Computed values

HfZrSnN (#187)
functional: r2SCAN
plasma energy ħω_p: 5.44 eV
rms electron group velocity at E$_F$: 6.75 ×10⁵ m/s
electrical resistivity times electron MFP: 12.2 ×10⁻¹⁶ Ω m²
smallest intraband plasma frequency: 3.12 eV
highest plasma frequency ω$_p$ in any direction: 6.28 eV
product of resistivity and electron mean free path along the most favourable axis: 9.34 ×10⁻¹⁶ Ω m²

NbPdGa$_2$ (#123)
functional: r2SCAN
plasma energy ħω_p: 5.12 eV
rms electron group velocity at E$_F$: 6.04 ×10⁵ m/s
electrical resistivity times electron MFP: 12.4 ×10⁻¹⁶ Ω m²
smallest intraband plasma frequency: 5.08 eV
highest plasma frequency ω$_p$ in any direction: 5.14 eV
product of resistivity and electron mean free path along the most favourable axis: 12.3 ×10⁻¹⁶ Ω m²

La$_2$IrPt$_3$Al$_4$ (#115)
functional: r2SCAN
plasma energy ħω_p: 3.94 eV
rms electron group velocity at E$_F$: 4.04 ×10⁵ m/s
electrical resistivity times electron MFP: 14.3 ×10⁻¹⁶ Ω m²
smallest intraband plasma frequency: 2.88 eV
highest plasma frequency ω$_p$ in any direction: 4.38 eV
product of resistivity and electron mean free path along the most favourable axis: 11.6 ×10⁻¹⁶ Ω m²

ordered Zr$_{1.5}$Ti$_{0.5}$Ga (#65)
functional: r2SCAN
plasma energy ħω_p: 2.28 eV
rms electron group velocity at E$_F$: 2.43 ×10⁵ m/s
electrical resistivity times electron MFP: 24.5 ×10⁻¹⁶ Ω m²
smallest intraband plasma frequency: 1.89 eV
highest plasma frequency ω$_p$ in any direction: 2.62 eV
product of resistivity and electron mean free path along the most favourable axis: 18.7 ×10⁻¹⁶ Ω m²

BaFeRhAs$_2$ (#119)
functional: r2SCAN
plasma energy ħω_p: 2.18 eV
rms electron group velocity at E$_F$: 2.36 ×10⁵ m/s
electrical resistivity times electron MFP: 26.4 ×10⁻¹⁶ Ω m²
smallest intraband plasma frequency: 1.98 eV
highest plasma frequency ω$_p$ in any direction: 2.28 eV
product of resistivity and electron mean free path along the most favourable axis: 24.4 ×10⁻¹⁶ Ω m²

Ag$_2$Au$_2$Zn$_3$ (#12)
functional: r2SCAN
plasma energy ħω_p: 7.68 eV
rms electron group velocity at E$_F$: 11.7 ×10⁵ m/s
electrical resistivity times electron MFP: 10.2 ×10⁻¹⁶ Ω m²
smallest intraband plasma frequency: 7.28 eV
highest plasma frequency ω$_p$ in any direction: 8.12 eV
product of resistivity and electron mean free path along the most favourable axis: 9.30 ×10⁻¹⁶ Ω m²

NbPt$_6$Al (#123)
functional: r2SCAN
plasma energy ħω_p: 1.99 eV
rms electron group velocity at E$_F$: 3.30 ×10⁵ m/s
electrical resistivity times electron MFP: 45.0 ×10⁻¹⁶ Ω m²
smallest intraband plasma frequency: 1.94 eV
highest plasma frequency ω$_p$ in any direction: 2.09 eV
product of resistivity and electron mean free path along the most favourable axis: 39.6 ×10⁻¹⁶ Ω m²

Li$_3$Cu$_4$F$_{12}$ (#204)
functional: r2SCAN
plasma energy ħω_p: 2.01 eV
rms electron group velocity at E$_F$: 2.57 ×10⁵ m/s
electrical resistivity times electron MFP: 32.4 ×10⁻¹⁶ Ω m²
current spin polarization: -100 %

AgTa$_2$Te$_4$ (#6)
functional: r2SCAN+rVV10
plasma energy ħω_p: 1.96 eV
rms electron group velocity at E$_F$: 3.13 ×10⁵ m/s
electrical resistivity times electron MFP: 41.7 ×10⁻¹⁶ Ω m²
smallest intraband plasma frequency: 1.46 eV
highest plasma frequency ω$_p$ in any direction: 2.62 eV
product of resistivity and electron mean free path along the most favourable axis: 25.4 ×10⁻¹⁶ Ω m²

EuAg$_2$Al$_3$ (#191)
functional: r2SCAN
plasma energy ħω_p: 3.98 eV
rms electron group velocity at E$_F$: 5.61 ×10⁵ m/s
electrical resistivity times electron MFP: 18.4 ×10⁻¹⁶ Ω m²
smallest intraband plasma frequency: 3.97 eV
highest plasma frequency ω$_p$ in any direction: 3.98 eV
product of resistivity and electron mean free path along the most favourable axis: 17.9 ×10⁻¹⁶ Ω m²

La$_2$RhGe$_3$ (#69)
functional: r2SCAN
plasma energy ħω_p: 1.60 eV
rms electron group velocity at E$_F$: 2.87 ×10⁵ m/s
electrical resistivity times electron MFP: 63.0 ×10⁻¹⁶ Ω m²
smallest intraband plasma frequency: 1.58 eV
highest plasma frequency ω$_p$ in any direction: 1.62 eV
product of resistivity and electron mean free path along the most favourable axis: 61.0 ×10⁻¹⁶ Ω m²

Y$_2$PdIn$_8$ (#123)
functional: r2SCAN
plasma energy ħω_p: 4.93 eV
rms electron group velocity at E$_F$: 7.73 ×10⁵ m/s
electrical resistivity times electron MFP: 16.6 ×10⁻¹⁶ Ω m²
smallest intraband plasma frequency: 3.65 eV
highest plasma frequency ω$_p$ in any direction: 5.45 eV
product of resistivity and electron mean free path along the most favourable axis: 13.8 ×10⁻¹⁶ Ω m²